Calculated properties

When [ScF₂(H₂O)₄]⁺(aq) (octahedral, S = 0) is calculated with B3LYP-D4/C-PCM with 12 explicit outer waters, the d_avg(Sc–F) is 1.968 Å, the mean scandium–oxygen distance for inner-sphere water ligands is 2.177 Å, the hydrogen-bond number NHB (donor: solute, acceptor: outer waters) is 8 and the number of hydrogen bonds donated to the solute by outer-shell water molecules is 4.